DFT results

At the HISS level, a (112̄0)-oriented film of IrCo₂Ni (approx. thickness 8 Å, Rh instead of the outermost Co) shows a DOS within ~0.2 eV of EF of 0.170 states/eV per atom, a spin polarization near the Fermi level of 40.42 % and a maximum local spin moment of 2.334 μB.

At the HSE06+D3(BJ) level, a neutral S interstitial in orthorhombic BSF (space group Amm2) (24-atom simulation cell) shows a theoretical largest gap near EF of 3.071 eV and a theoretical E_LUMO − E_HOMO of 3.071 eV.

According to r²SCAN+SOC, orthorhombic Ti₃W(001) (space group Cmcm) (film thickness 8.8 Å) has a specific surface energy of 2.1 J/m^2.

At the HSE06 level, Re substituting for Ta in CsB2TaO6 (space group Pmn21) (1 in 4) (remark: doubtful: it includes the strain energy of another functional's geometry) shows a substitution energy of 6.3 eV.

At the TASK level, tetragonal ScZr₄N₄(001) (space group I4/m) (film thickness 9.1 Å) shows a DOS within ~0.2 eV of EF of 0.414 states/eV per atom.

At the HSE06 level, tetragonal Ta₅Mo₃(110) (space group P4/mmm) (film thickness 11.4 Å) shows a work function of 4.8 eV.

According to LDA, tetragonal NiPd₂Fe (space group P4/mmm) has a DOS within ~0.4 eV of EF of 1.091 states/eV per atom, a spin polarization near the Fermi level of -60.25 % and a maximum local spin moment of 3.043 μB.

At the PBEsol level, the (010) surface of SrZn2Al5 (space group Immm) (14.6 Å film) shows a work function of 4.0 eV.

According to HSE06, Ga on the Sb site (6-fold site) in hexagonal potassium vanadium antimonide (KV₃Sb₅) (space group P6/mmm) (sublattice concentration 1/15) has a substitution energy of -0.2 eV.

At the HSE06 level, a (010)-oriented film of SrYAuSe₃ (around 8 Å in thickness, indices relative to the ordered structure's axes, outermost Se exchanged for Te) shows a CBM depth below vacuum of 3.8 eV.

At the r²SCAN+D3(BJ) level, InGa3S4 (space group Cm) shows a heat of formation of -0.8 eV atom⁻¹.

At the MS1 level, a two-dimensional crystal of monoclinic AsP (space group P2₁/m) (4-layer-thick film) shows a CBM depth below vacuum of 4.3 eV.